First-principles data

Compound & System & Theory & Remark & Result \\
\hline
AlMe3 adsorbed on GaN(0001), with three F for every four top Ga atoms & coverage 0.95 per nm², reacted: split into AlC2H6 (on F and Ga) and CH3 (on Ga), 1 Al-C bond opened & ωB97M-V//r²SCAN+rVV10 & not checked against measurements; the slab has an unscreened polarization field; counts from the monomer, though the vapour can be largely dimers; other products may be lower & reactive adsorption energy E$_{ads}$ vs. gas-phase adsorbate (more negative = stronger binding) -4.68 eV \\
the reaction WCl* → W* + Cl* on Si-terminated tetragonal WSi2(112) & - & harmonic transition-state theory on RPBE//rev-vdW-DF2 & - & log10 k$_{fwd}$ (s⁻¹) at 200 °C -3.5; log10 k$_{fwd}$ (s⁻¹) at 300 °C -0.7; log10 k$_{fwd}$ (s⁻¹) at 400 °C 1.2; base-10 logarithm of the per-site reverse rate constant in s⁻¹ at 300 °C and unit coverages 8.2 \\
COS adsorbed on hydroxylated α-quartz SiO$_{2}$(0001) with 9.7 geminal OH groups per nm² & molecular adsorbate, areal density 0.70 nm⁻² & r²SCAN+rVV10 & - & shortest nonbonded distance from O of the adsorbed species to Si of the substrate surface 3.34 Å; largest S-C bond length change upon adsorption -0.004 Å; largest C-O bond length change upon adsorption 0.002 Å \\
gaseous Pd(OH)2 & name: dihydroxopalladium & ωB97X-D3(BJ) & - & E$_{ZPE}$ 0.707 eV; smallest harmonic wavenumber 107 cm^-1; highest harmonic frequency 3873 cm^-1 \\
RhCl(PF3)2* dissociation into RhCl(PF3)* and PF3* on the Al/Rh-terminated RhAl(110) surface & - & RPBE//rev-vdW-DF2 & it probably has a faster way to split; only an estimate, as no saddle converged & activation energy (E$_{a}$) relative to the adsorbed reactant state 0.57 eV; E$_{TS}$ − E(gas-phase reactant) -0.99 eV \\
a-In–Ga–Zn–O with cation ratio In:Ga:Zn = 2:2:1 & O atom (bonded to 1 In and 2 Ga at 1.84 to 2.12 Å) (the higher in coupling of 2 such), defect-free, melt-quenched sample 4 & r²SCAN with semicore states & such values missed their lab check; a learned potential made the glass & ¹⁷O QCC (C_Q) 6.10 MHz \\
clean Cu(111) & surface Cu atom (bonded to 9 Cu, and to Si of the adsorbate; level with the adsorbate-free surface's top heavy atom; Cu-Cu 2.48 to 2.61 Å, Cu-adsorbate Si 2.27 Å; one of 2 alike) beside intact adsorbed SiCl2, 1.14 nm⁻² coverage & r²SCAN on r²SCAN+rVV10 geometries & at best metastable, as a reacted form is lower & Bader atomic charge q(Cu) in the electronic ground state -0.16 e; Bader charge of Cu with the core hole (hole charge included) 0.36 e \\
[GeF$_{2}$(OH)$_{4}$]²⁻(aq) & octahedral coordination, spin singlet & B3LYP-D4/C-PCM with no outer waters & - & highest harmonic frequency 3812 cm^-1 \\
clean W(110) & reaction Mo(NtBu)2(NMe2)2 → Mo(NtBu)2(NMe2)* + NMe2* (Mo(NtBu)2(NMe2)2 = bis(tert-butylimido)bis(dimethylamido)molybdenum) at a full inhibitor layer of bis(dimethylamino)dimethylsilane (bound by SiMe2(NMe2)2 → SiC4H12N* + C2H6N*; 1.3 per nm²), at a gas pressure of 10 Pa, in a 1.48 nm² simulation cell & transition-state theory on optB88-vdW//r²SCAN+rVV10 & not checked against measurements; the inhibitors move aside, over an unknown barrier; with estimated vibrations & Arrhenius activation energy E$_{a}$ with the adsorbed state as initial state, T = 250 °C 3.40 eV; log10 of the surface reaction rate constant relative to the adsorbed state, k in s⁻¹, T = 250 °C -23.5; log10 of the reactive sticking probability at 250 °C -34.8 \\
clean RuAl(110) surface & surface Ru atom (bonded to H, 6 Al and 4 Ru; 0.1 Å above the adsorbate-free surface's top heavy atom) beside intact adsorbed SiMe4, 1.00 nm⁻² coverage & r²SCAN ΔSCF on r²SCAN+rVV10 geometries & its lab check passed, but had no case like this & Ru 3d5/2 relative binding energy (substrate line set to zero) -0.07 eV; ΔBE_initial(Ru 3d5/2) vs. substrate peak 0.05 eV; final-state contribution to the Ru 3d5/2 core-level shift relative to the substrate peak -0.12 eV \\
amorphous InGaZnO$_{4}$ & Zn atom (bonded to 4 O; 3.11 Å from the defect) at an O vacancy (charge +2; the missing O was bonded to 2 In, 1 Ga and 1 Zn; nearest metals Zn at 2.5 Å, In at 2.5 Å, Ga at 2.7 Å, In at 2.8 Å and Zn at 3.1 Å) & LAK on r²SCAN geometries & such values missed their lab check; a learned potential made the glass & QCC C_Q for Zn-67 23.5 MHz \\
wurtzite GaN with B on 16.7% of the cation sites & stress-free, one quasi-random Ga40B8N48 cell, uniform polarization reversal through the layered hexagonal structure & HSE06 on r²SCAN+rVV10 geometries & not checked against measurements & activation barrier for ferroelectric switching 387.2 meV per formula unit \\
the reaction SiClF2* → SiF2* + Cl* on Si-terminated NbSi2(10-12) & - & rev-vdW-DF2 & this method missed its lab check & activation energy (E$_{a}$) relative to the adsorbed reactant state 0.15 eV \\
hexagonal La$_{2}$O$_{3}$ & Al-for-La substitution, charge +1, spin 1/2, about Cs symmetry, nucleus: O with 5 La at 2.67 to 2.80 Å and 4 O at 2.96 to 3.01 Å, with the most spin & DFT-HSE06 & - & principal component of A(¹⁷O) with the smallest absolute value 83.7 MHz; ¹⁷O principal hyperfine coupling constant (middle by magnitude) 84.3 MHz; largest-magnitude principal value of the ¹⁷O hyperfine tensor -293 MHz; core-polarisation term of the isotropic ¹⁷O HFCC 108 MHz \\
near-interface H interstitial in the m-ZrO$_{2}$(001)/a-SiO$_{2}$ stack & d = 6.3 Å from interface 1 into a-SiO$_{2}$, bonding: 1 O (q = +1), 1 Si (q = -1) & DFT-HSE06 & one site in one model; a metastable level; this method missed its lab check & trap energy above the monoclinic ZrO$_{2}$ valence band, +1/0 transition 4.60 eV; energy of the monoclinic ZrO$_{2}$ CBM above the (+1/0) defect transition level 0.61 eV; (+1/0) charge transition level above the a-SiO$_{2}$ VBM 5.15 eV; E$_{CBM}$(a-SiO$_{2}$) − ε(+1/0) 2.32 eV \\
m-HfO$_{2}$ (P21/c) with 50 cat.% Zr filling consecutive cation layers one by one along the polar phase's a axis & no external stress, supercell composition Hf$_{16}$Zr$_{16}$O$_{64}$ & r²SCAN+rVV10 & - & ECN of Zr 6.7; average bond length of Zr 2.140 Å; ECN of Hf 6.7; average bond length of Hf 2.129 Å; ECN of O 3.4; average bond length of O 2.135 Å \\
amorphous In-Zn mixed oxide with a molar In-to-Zn ratio of 1:1 & Zn atom (bonded to 4 O at 1.92 to 2.12 Å), defect-free, melt-quenched sample 2 & r²SCAN with semicore states & such values missed their lab check; a learned potential made the glass & QCC C_Q for Zn-67 21.7 MHz \\
pair of neutral Mn and Kr atoms in vacuum & lowest-energy electronic state found & scalar-relativistic r²SCAN & - & energy of the highest occupied orbital at an internuclear distance of 0.6 Å -4.53 eV; energy of the highest occupied orbital at an internuclear distance of 0.7 Å -4.85 eV; energy of the highest occupied orbital at an internuclear distance of 0.8 Å -5.25 eV; energy of the highest occupied orbital at an internuclear distance of 0.9 Å -4.88 eV; energy of the highest occupied orbital at an internuclear distance of 1 Å -4.79 eV; energy of the highest occupied orbital at an internuclear distance of 1.1 Å -5.21 eV \\
Si(100)-2×1 with the dangling bond of every dimer atom saturated by one Cl & etch step (*Si)2(*SiCl)SnCl + HCl(g) → (*Si)2SnCl2 + *SiHCl (HCl breaking the Sn-Si dimer bond; Sn in place of the reacting Si atom), 1.18 nm² supercell & HSE06-D3(BJ)//r²SCAN+rVV10 with a ωB97M-V cluster correction & r2SCAN+rVV10 missed its lab check on barriers & barrier height ΔE‡ above the adsorbed pre-reaction complex 1.93 eV; E(TS) − E(separated reactants) 1.75 eV; energy barrier for the reverse reaction 1.60 eV \\
the reaction RhO(Cp)* → Rh(Cp)* + O* on Rh(111) & - & r²SCAN+rVV10//rev-vdW-DF2 & the same calculation in rev-vdW-DF2 missed its lab check; the slab's lower magnetic state isn't used & activation energy (E$_{a}$) relative to the adsorbed reactant state 0.14 eV \\
dissociation of Ta(NH$_{3}$)F$_{3}$* into Ta(NH$_{3}$)F$_{2}$* and F* on N-terminated ε-TaN(10$\bar{1}$1) & - & r²SCAN+rVV10//rev-vdW-DF2 & the same calculation in rev-vdW-DF2 missed its lab check; the barrier may be too low, as DFT didn't follow the whole path & activation energy (E$_{a}$) relative to the adsorbed reactant state 0.33 eV \\
C_S in free-standing monolayer penta-PdS$_{2}$ & - & r²SCAN+rVV10 & not checked against measurements & formation energy when neutral (from graphite and α-S) 2.60 eV \\
Mo(110) with 0.9 F per nm² on its terrace & etch step *MoO2 + *F → MoO2F(g) (the Mo is an adatom, and takes F from the terrace), 1.12 nm² cell & transition-state theory on rev-vdW-DF2//r²SCAN+rVV10 & not checked against measurements; the products lie above the transition state & base-10 logarithm of the rate constant over the barrier, in s⁻¹, at 25 °C 4.2; base-10 logarithm of the rate constant over the barrier, in s⁻¹, at 250 °C 7.9; base-10 logarithm of the rate constant over the barrier, in s⁻¹, at 600 °C 9.9 \\
freestanding WSe$_{2}$ monolayer with adsorbed OH & molecular adsorbate, areal density 0.66 nm⁻² & ωB97M-V//r²SCAN+rVV10 & not checked against measurements & binding energy to the surface (negative if bound) -0.27 eV \\